Calculated properties

Within r²SCAN, Sr2VN3 (Cmce) is found to have an energy offset between the first and second valence bands of 0.00 eV.

Within r²SCAN, YSc4S4 (C2/m) (remark: metallic, and in good metals electrons carry most of the heat) is found to have a Pugh's ductility index (B/G) of 1.93, a longitudinal speed of sound of 6.34 km/s, a sound velocity vT (shear mode) of 3.51 km/s, an average sound velocity of 3.91 km/s, a Debye temperature TD of 431 K and a glass limit of κ_lat of 1.0 W/mK.

Y6BiSb2Te3 (C2/m, #12) was studied in r²SCAN+rVV10, where its average volume per atom equals 29.6 Å³ per atom.

Ba3Ti2S7 (Cmmm, #65) was studied in r²SCAN + spin-orbit coupling, where its SOC-induced valence-band spin splitting equals 0.00 meV, its valence-band spin-splitting coefficient α equals 0.00 eV Å, its conduction-electron spin splitting equals 0.00 meV and its spin-splitting parameter α of the conduction band equals 0.00 eV Å.

HfZr2Zn (P4/mmm, #123) was studied in r²SCAN, where its bulk modulus K equals 103 GPa.

LaGaSb2 (C2221, #20) was studied in r²SCAN+rVV10, where its Bader partial charge averaged over La sites equals 1.50 e, its Bader partial charge averaged over Ga sites equals 0.06 e and its Bader partial charge averaged over Sb sites equals -0.78 e.

SrPd2Zn3 (Cmcm, #63) was studied in r²SCAN, where its absorption cross section per unit volume of a small sphere in water from 400 to 700 nm equals 25 μm²/μm³ and its absorption cross section per unit volume of a small sphere in water from 700 to 1350 nm equals 4.7 μm²/μm³.

Within r²SCAN+U, TmNiO3 perovskite (P21/c, #14) is found to have a Bader partial charge averaged over Tm sites of 2.22 e, a Bader partial charge averaged over Ni sites of 1.43 e and a Bader partial charge averaged over O sites of -1.22 e.

zinc-blende InAs (F-43m) was studied in r²SCAN+rVV10, where its ⟨V_Bader⟩(In) equals 23.4 Å^3 and its ⟨V_Bader⟩(As) equals 32.9 Å^3.

Within r²SCAN, Mg2TiIr5B2 (P4/mbm, #127) is found to have a L* value of 74, an a* (CIELAB colour) of 2, a CIE 1976 b* coordinate of -1 and a chroma C* of 2.

Within r²SCAN+rVV10 shifted to the HSE06 gap, Na2BiInSe4 (P2/m, #10) is found to have a RI (long-wavelength limit) of 2.89, an electronic dielectric constant of 8.37, a refractive index n (λ = 589 nm) of 3.36, a Δn (long-wavelength limit) of 0.249, a birefringence (λ = 589 nm) of 0.477 and an E_onset (direct absorption, α = 1/μm) of 2.24 eV.

Within r²SCAN+U, LaZn3Ti4O12 (Im-3, #204) is found to have a titanium electric field gradient (EFG) asymmetry parameter of 0.00, an unsigned quadrupole coupling constant (QCC) of Ti of 11.9 MHz, a max. NQR freq. (Ti) of 2.55 MHz, a principal component of the electric field gradient at the oxygen site of -2.11 ×10²¹ V/m², an oxygen electric field gradient (EFG) asymmetry parameter of 0.69 and an unsigned quadrupole coupling constant (QCC) of O of 1.31 MHz.

Cs3As5O9 (P31m, #157) was studied in r²SCAN, where its Pugh's ductility index (B/G) equals 1.88, its longitudinal speed of sound equals 2.68 km/s, its sound velocity vT (shear mode) equals 1.49 km/s, its average sound velocity equals 1.66 km/s, its Debye temperature TD equals 175 K and its glass limit of κ_lat equals 0.39 W/mK.

Within r²SCAN, VPdAu (I4mm, #107) is found to have a ⟨V_Bader⟩(V) of 10.7 Å^3, a ⟨V_Bader⟩(Pd) of 17.0 Å^3 and a ⟨V_Bader⟩(Au) of 18.9 Å^3.

Within r²SCAN, LaZnB5O10 (P21/c) is found to have an electron effective mass along [010] of 22 mₑ.

Pd4AuSe8 (F-43m, #216) was studied in r²SCAN, where its shear modulus G equals 15.6 GPa, its tensile modulus equals 42.9 GPa, its negative ratio of transverse to axial strain equals 0.38, its ρ_calc equals 7.02 g/cm^3, its bulk modulus −V(∂P/∂V) equals 58.9 GPa and its universal elastic anisotropy index equals 1.7.